gaseous SbO2, name: antimony dioxide; ωB97X-D3(BJ); shortest Sb-O distance (center to ligand): 1.789 Å; longest Sb-O distance (center to ligand): 1.955 Å; O-Sb-O angle: 104 degrees